DFT results

the gas-phase reaction Si(CH3)2(N(CH3)2)2 + SiH(NH2)3 → SiH(CH3)2(N(CH3)2) + Si(NH2)3(N(CH3)2), second reactant: a molecular model of a hydride on nitride; surface modeled: silicon nitride / transition-state theory with Eckart tunneling on ωB97M-V//ωB97X-D3(BJ) (remark: not checked against measurements) / log10 of the per-collision reaction probability at 100 °C in the high-pressure limit -20.6 / log10 of the per-collision reaction probability at 200 °C in the high-pressure limit -17.9 / log10 of the per-collision reaction probability at 300 °C in the high-pressure limit -16.1 / log10 of the per-collision reaction probability at 400 °C in the high-pressure limit -14.8
Cu(111) with one in four surface atoms substituted by Mg / r2SCAN+rVV10 (remark: the added element's arrangement is assumed) / electron work function 4.0 eV
c-[CCHCH(O)CHCHCH]* + O* → c-[CCCH(O)CHCHCH]* + OH* on Rh(211) / optB88-vdW//rev-vdW-DF2 (remark: not checked against measurements) / energy change of the surface reaction, each species adsorbed on its own -0.49 eV
IrAl (space group Pm-3m), point defect Ti_Ir / PBEsol (remark: not checked against measurements) / formation energy above that of the most favorable Ti site, at the Ir-rich extreme where the formation energy of a native defect falls to zero 2.33 eV / formation energy above that of the most favorable Ti site, at the Al-rich extreme where the formation energy of a native defect falls to zero 2.00 eV / ΔEf relative to the most stable Ti site (midpoint chemical potentials) 2.17 eV
S⁺ elimination from NbS2⁺ in vacuum to yield NbS / ωB97M-V//ωB97X-D3(BJ) (remark: not checked against measurements) / E_diss at 0 K 7.35 eV
bare (0001) surface of α-Al2O3, O atom (bonded to C and Si, and to Al of the surface) of intact adsorbed SiMe3(OMe), coverage 0.73 per nm² / r2SCAN+rVV10 (remark: at best metastable, as a reacted form is lower) / bond length d(O-C) 1.46 Å / bond length d(O-Si) 1.73 Å / r(O_ads–Al_surf) 1.88 Å / perpendicular height above the outermost heavy atom of the adsorbate-free substrate 2.2 Å
wurtzite Al0.75Sc0.25N with Ga on 16.7% of the cation sites, (0001) film at -3% biaxial strain, one quasi-random Al28Sc12Ga8N48 cell, uniform polarization reversal through the layered hexagonal structure / HSE06 on r2SCAN+rVV10 geometries (remark: not checked against measurements) / ferroelectric switching energy barrier 566.9 meV per formula unit
Ru(0001) (clean surface), reaction HfCl4 → HfCl4* (between the inhibitors) at a full inhibitor layer of pivalic acid (bound by tBuCOOH → C5H9O2* + ½ H2; 3.8 per nm²), less one molecule per cell,, 1.57 nm² cell, gas at 10 Pa / transition-state theory on r2SCAN+rVV10 (remark: not checked against measurements; from a constrained structure, not a true saddle; the inhibitors move aside, over an unknown barrier; the top may be a constrained point on the way into the layer; with estimated vibrations) / log10 of the pre-exponential factor for the reaction from the adsorbed state in s⁻¹ at 250 °C 13.0 / log10 of the forward rate constant from the adsorbed state (s⁻¹) at 250 °C 7.8
In-Ga-Zn oxide (amorphous, 3:2:1 metal atomic ratio), O atom (bonded to 1 In and 2 Ga; 3.62 Å from the defect) at an O vacancy holding two H (charge +2; as one H on metal and a hydroxyl; the missing O was bonded to 2 In and 1 Zn; nearest metals In at 1.9 Å, Zn at 2.3 Å, In at 2.6 Å, Ga at 2.9 Å and Ga at 3.3 Å) / LAK on r2SCAN geometries (remark: such values missed their lab check; a learned potential made the glass) / ¹⁷O quadrupolar coupling constant C_Q 5.08 MHz
amorphous AlOF (a-AlOF), reaction Al* + 3 F* + 2 SiI4(g) → Al vacancy + AlFI2(g) + 2 SiFI3(g) at a top Al atom (originally bonded to 4 F and 2 O), in a rebuilt form of the surface, 1.39 nm² cell / rev-vdW-DF2//r2SCAN+rVV10 (remark: r2SCAN+rVV10 missed its lab check on which materials etch; one site of one small amorphous model) / overall ΔE per removed atom 4.36 eV
Nb(110) at a terrace loading of 0.8 F/nm², etch step *NbOF + *F → NbOF2(g) (the Nb is an adatom, and takes F from the terrace), 1.23 nm² cell / r2SCAN+rVV10 / zero-point energy correction to the barrier height -0.02 eV
gaseous SiHBr2, name: dibromosilyl radical / ωB97M-V//ωB97X-D3(BJ) / ΔE for cation relaxation from the neutral equilibrium structure -1.07 eV / E(anion//anion) − E(anion//neutral) -0.89 eV